- GeTiO4 (No. 65): GGA-PBE E_form -2.31 eV/atom
- GeZr2O6 (C222): GGA-PBEsol effective mass of electrons 0.71 m0